Computed values

Task: estimate the DFT (PBEsol) result for Ca₄In₃ (R3̄, No. 148).
Answer: volume 28.5 Å³/atom

Task: estimate the r2SCAN meta-GGA result for Pd3Te2 (Cmcm).
Answer: volume 19.8 Å³/atom

Task: estimate the PET-OMAD-S (machine-learned potential) result for YScIrZn (F4̄3m, No. 216).
Answer: volume 18.6 Å³/atom

Q: What does DFT (PBEsol) give for HfPt₂Si₂ (I4/mmm, No. 139)?
A: The volume is 15.7 Å³/atom.

Q: What does HSE06 hybrid DFT give for Co₆NiAgCu₄ (Cm, No. 8)?
A: The volume is 12.6 Å³/atom.

Q: What does DFT (PBEsol) give for Hf₂ZrPt₃Al₃ (Amm2, No. 38)?
A: The volume is 17.2 Å³/atom.

Task: estimate the PET-OMat-S (machine-learned potential) result for ordered Hf₀.₂Ti₀.₈C (C2/m, No. 12).
Answer: volume 10.7 Å³/atom

Task: estimate the r2SCAN+D3(BJ) result for Rb₃AuSn₄ (Pmmn, No. 59).
Answer: volume 38.5 Å³/atom

Task: estimate the HSE06 hybrid DFT result for Sc₃Hf₂ZrIr₆ (Cmmm, No. 65).
Answer: volume 17.1 Å³/atom

Q: What does MACE-MPA-0 (machine-learned potential) give for ordered Sc₀.₅In₀.₅N (P3m1, No. 156)?
A: The volume is 15.1 Å³/atom.

Q: What does HSE06 hybrid DFT give for CsRb4F5 (C2/m)?
A: The volume is 24.0 Å³/atom.

Q: What does r2SCAN meta-GGA give for RuIrCu₃Al₅ (Cm, No. 8)?
A: The volume is 14.1 Å³/atom.